Calculated properties

Calculations on restructured a-Si3N4 with NH2 and NH groups after adsorption of 6.9 HCl molecules per nm² (1.16 nm² cell) with r2SCAN+rVV10 (remark: a rebuilt layer, which a real surface needn't reach; from a provisional projection; one patch of a glass that a learned potential made) yield a mean ICOHP of the intact back bonds to N before the modification (surface Si bonded to 1 Cl of the added atoms) of -8.10 eV and a mean ICOHP of the intact back bonds to N after the modification (surface Si bonded to 1 Cl of the added atoms) of -8.24 eV.